Calculated properties

crystal & case & functional & result \\
\hline
gaseous RuH(OSi(OH)(OSiH3)2)(chd)(CO)2 & chd: 1,3-cyclohexadiene & ωB97X-D3(BJ) & dipole moment μ 4.52 D \\
gaseous RuH(SiHCl2)(cod)(CO)2 & cod: 1,5-cyclooctadiene & ωB97X-D3(BJ) & dipole moment μ 7.23 D \\
gaseous Rh(CH3S)(CO)2 & - & ωB97X-D3(BJ) & dipole moment μ 2.48 D \\
gaseous NbH2Cp2Cl & - & ωB97X-D3(BJ) & dipole moment μ 5.44 D \\
gaseous Os(CO)4Cl2 & from the C2/c structure with 2 formula units per primitive unit cell & rev-vdW-DF2 & dipole moment μ 4.02 D; lowest ω_harm 65 1/cm; ⟨Os–Cl⟩ 2.422 Å; ⟨Os–C⟩ 1.950 Å \\
gaseous W(OH)3F3 & - & ωB97X-D3(BJ) & dipole moment μ 2.27 D \\
gaseous MoCl5(py) & name: pentachloro(pyridine)molybdenum & ωB97M-V without VV10//ωB97X-D3(BJ) & μ 7.06 D \\
gaseous CuF(hfac) & name: fluoro(hexafluoroacetylacetonato)copper & ωB97M-V without VV10//ωB97X-D3(BJ) & μ 3.38 D \\
gaseous Ir(C2H5)Cl3I & - & ωB97X-D3(BJ) & dipole moment μ 4.43 D \\
gaseous MoCl2F2 & - & ωB97X-D3(BJ) & dipole moment μ 0.35 D \\
gaseous Os(C11H17)(C7H5F6) (C11H17 has SMILES CCc1c(C)c(C)[c-](C)c1C, C7H5F6 has SMILES C=C(C=C([CH2-])C(F)(F)F)C(F)(F)F) & from the crystal with space group P21, 2 formula units per primitive cell, hypothetical packing copied from the Ru analogue & rev-vdW-DF2 & dipole moment μ 4.62 D; ⟨Os–C⟩ 2.204 Å \\
gaseous IrH(CH2CHCH2)(SiHCl2)(CO)3 & - & ωB97X-D3(BJ) & dipole moment μ 3.92 D \\
gaseous Rh(NH2)2Cl & - & ωB97X-D3(BJ) & dipole moment μ 4.66 D \\
gaseous RuH(GeH3)(CH3)Cp(CO) & - & ωB97X-D3(BJ) & dipole moment μ 3.35 D \\